Within PBEsol, a neutral Cu vacancy in CuO (P42/mmc) (32-atom cell, O-rich) is found to have a defect formation enthalpy ΔHf of 0.12 eV.

A C_i^0 center in Si3C (P3m1, #156) (silicon-rich, 36 atoms/cell) was studied in MACE-MPA-0 (machine-learned potential), where its defect formation enthalpy ΔHf equals 0.39 eV.

A Pt_i^0 center in ordered Pt5TlAs0.5P0.5 (Pmmm, #47) (28-atom cell, μi = μi(pure element)) was studied in MACE-MPA-0 (machine-learned potential), where its defect formation enthalpy ΔHf equals 2.35 eV.

Within vdW-DF, a Va_V^0 center in WVS3Se (P3m1, #156) (24-atom cell, μi = μi(pure element)) (remark: doubtful: it includes the strain energy of another functional's geometry) is found to have a defect formation enthalpy ΔHf of 4.87 eV.

Within SevenNet-0 (machine-learned potential), a neutral Ta vacancy in TaN (P63/mmc) (36-atom cell, N-rich) is found to have a defect formation enthalpy ΔHf of -2.67 eV.

Within r2SCAN, a Sc_i^0 center in ScInGa2O6 (P-3m1, #164) (30-atom cell, μi = μi(pure element)) (remark: doubtful: it includes the strain energy of another functional's geometry) is found to have a defect formation enthalpy ΔHf of 4.34 eV.

Within PET-OMAD-S (machine-learned potential), a neutral Ga vacancy (next to 2 As and 2 Sb) in Ga2AlAsSb2 (Imm2) (30-atom cell, from the pure elements) is found to have a defect formation enthalpy ΔHf of 2.19 eV.

A neutral As vacancy (next to 1 Al and 3 Ga) in GaAlNAs (P3m1) (32-atom cell, from the pure elements) was studied in PET-OMat-S (machine-learned potential), where its defect formation enthalpy ΔHf equals 0.95 eV.

A V_Rh^0 center in cubic Laves phase CaRh2 (calcium-rich, 24 atoms/cell) was studied in WC (remark: doubtful: it includes the strain energy of another functional's geometry), where its defect formation enthalpy ΔHf equals 0.95 eV.

Within PBEsol, a V_S^0 center (next to 1 Mg, 1 Si and 2 Zn) in ordered MgZnSi0.5Ge0.5S4 (C2/m, #12) (28-atom cell, μi = μi(pure element)) is found to have a defect formation enthalpy ΔHf of 1.24 eV.

Within SevenNet-l3i5+D3(BJ) (machine-learned potential), a Ti_Zr^0 center (8-fold site) in ordered Hf0.25Zr0.5Ti0.25O2 (I-4, #82) (24-atom cell, μi = μi(pure element)) is found to have a defect formation enthalpy ΔHf of 2.08 eV.

A Si_Pt^0 center in Pt2Si3 (P6_3/mmc, #194) (platinum-rich, 40 atoms/cell) was studied in MACE-MPA-0 (machine-learned potential), where its defect formation enthalpy ΔHf equals 3.10 eV.